DFT results

With GGA-PBEsol, we obtain for Pt5Ni3 [P4/mmm, No. 123] a density of states within about 0.4 eV of the Fermi energy of 1.468 states/eV per atom, a spin polarisation of the electronic states near the Fermi level of -30.54 % and a maximum local spin moment of 0.779 Bohr magnetons.
Calculations on Sb substituting for P in CaNi4AsP2 [P4/mmm] (1 in 8) with HSE yield a density of states within about 0.4 eV of the Fermi energy of 0.338 states/eV per atom.
Calculations on W on the Zr site in Zr2GaSb3 [P-4m2, No. 115] (substituted fraction x = 1/8) with GGA-PBEsol yield a density of states within about 0.4 eV of the Fermi energy of 0.352 states/eV per atom.
Calculations on RhPt3Pd3 [R-3, No. 148] with GGA-PBEsol yield a density of states within about 0.4 eV of the Fermi energy of 1.594 states/eV per atom, a modulus of rigidity (Hill average) of 77.38 GPa, a Hill-averaged Young's modulus of 210.6 GPa, a C11 of 367.3 GPa, a C12 of 202.9 GPa and a C13 of 186.1 GPa.
With rev-vdW-DF2, we obtain for Zn on the Ta site in TaS2 [R-3m, No. 166] (with 25% zinc) a density of states within about 0.4 eV of the Fermi energy of 0.576 states/eV per atom.
With HSE, we obtain for Mo5Cr3N8 [P3m1, No. 156] a density of states within about 0.4 eV of the Fermi energy of 0.332 states/eV per atom.
Calculations on TiZrO [P3m1, No. 156] with PBEsol+U yield a density of states within about 0.4 eV of the Fermi energy of 0.398 states/eV per atom.
Calculations on P on the Te site (site 4 of 5) in Pt5S2Se3Te5 [P3m1, No. 156] (substituted fraction x = 1/15) with optB88-vdW yield a density of states within about 0.4 eV of the Fermi energy of 0.295 states/eV per atom.
With HSE, we obtain for In3AsSb2 [Cmc21, No. 36] a density of states within about 0.4 eV of the Fermi energy of 0.278 states/eV per atom.
Calculations on YScAgIn [F-43m, No. 216] with r²SCAN+SOC yield a density of states within about 0.4 eV of the Fermi energy of 0.732 states/eV per atom.
Calculations on Sr2RuRhGe2 [P-4m2, No. 115] with r²SCAN+D3(BJ)-ATM yield a density of states within about 0.4 eV of the Fermi energy of 0.495 states/eV per atom.
With GGA-PBEsol, we obtain for Cd on the Mn site in Zr2TiMnS6 [R3, No. 146] (substituted fraction x = 1/4) a density of states within about 0.4 eV of the Fermi energy of 0.501 states/eV per atom, a spin polarisation of the electronic states near the Fermi level of -17.02 %, a net magnetic moment of the simulation cell (spin only) of 10.74 Bohr magnetons and a maximum local spin moment of 3.681 Bohr magnetons.
Calculations on Cu on the Co site in Co2FeSi [Fm-3m, No. 225] (substituted fraction x = 1/16) with r²SCAN yield a density of states within about 0.4 eV of the Fermi energy of 0.309 states/eV per atom, a spin polarisation of the electronic states near the Fermi level of -9.93 %, a net magnetic moment of the simulation cell (spin only) of 45.85 Bohr magnetons and a maximum local spin moment of 3.127 Bohr magnetons.
Calculations on a neutral lattice vacancy (11-fold site) in Mn [Cmcm, No. 63] (24-atom simulation cell) with GGA-PBEsol yield a density of states within about 0.4 eV of the Fermi energy of 1.366 states/eV per atom, a spin polarisation of the electronic states near the Fermi level of -0.32 %, a net magnetic moment of the simulation cell (spin only) of 1.728 Bohr magnetons and a maximum local spin moment of 1.217 Bohr magnetons.
With GGA-PBEsol, we obtain for Nb on the vanadium site (next to 6 Al and 6 V) in V5Al4 [I4/mmm, No. 139] (substituted fraction x = 1/15) a density of states within about 0.4 eV of the Fermi energy of 0.691 states/eV per atom.
Calculations on B2 NiAl with GGA-PBEsol yield a density of states within about 0.4 eV of the Fermi energy of 0.448 states/eV per atom.